Calculated properties

crystal	symmetry	system	method	remark	result	expt.
CaAl2O4	P21/c	-	r2SCAN with HSE06 band edges	only lower bounds	Fermi-level limit for hole doping measured upward from the top of the valence band 1.59 eV; depth of the n-type pinning level below E$_C$ -0.14 eV	-
(1 1 1)-oriented intermetallic VWMo$_2$ surface	Fm$\bar{3}$m, no. 225	V-terminated, with Mo beneath	DFT (r2SCAN)	-	work function φ 3.83 eV	-
Mg2OSe	Pmmn	Se vacancy, in the growth that favours it most	r2SCAN with HSE06 band edges	-	formation energy (E$_F$ = E$_g$/2) 1.04 eV	-
cadmium beryllium sulfide CdBeS$_2$	I$\bar{4}$2d, no. 122	Be$_\text{i}$ defect	r2SCAN with HSE06 band edges	further charges may be stable	ZPL (h⁺ capture at q = 0) 2.68 eV; Franck–Condon relaxation energy on hole trapping by the 0 charge state 0.93 eV; emission maximum assuming radiative hole capture by a center of charge 0 1.75 eV; emission linewidth at 300 K for hole capture by the 0 charge state 0.55 eV	-
cesium tungsten chloride CsWCl$_6$	C2/c, no. 15	(1 1 1) surface plane, Cl-terminated, with Cl, Cl, Cl and Cs beneath, from the bulk band edges	r2SCAN+U+rVV10	-	VBM depth below vacuum 6.69 eV	-
ordered Hf$_{0.5}$Zr$_{0.5}$O$_2$	Pc, no. 7	Sc$_\text{Hf}$-Y$_\text{Hf}$ pair, ordered alloy	hybrid DFT (HSE06)	-	metastable charge-state transition level (0/-1) referenced to the VBM 1.09 eV; metastable charge-state transition level (0/-1) under the CBM 4.49 eV; metastable charge-state transition level (-1/-2) referenced to the VBM 0.93 eV; metastable charge-state transition level (-1/-2) under the CBM 4.65 eV	-
(0001)-oriented 3R-WSe$_2$ surface	-	Se-terminated, with W beneath, from the bulk band edges	hybrid DFT (HSE06)	-	VBM depth below vacuum 5.12 eV	WSe2 (P63/mmc): ionisation energy 5.3 eV ((0001) face, photoemission)
(0 1 1)-oriented ZrNF surface	P2$_1$/c, no. 14	F-terminated, with ZrN$_2$ beneath, from the bulk band edges	hybrid DFT (HSE06)	-	CBM depth below vacuum 2.33 eV	-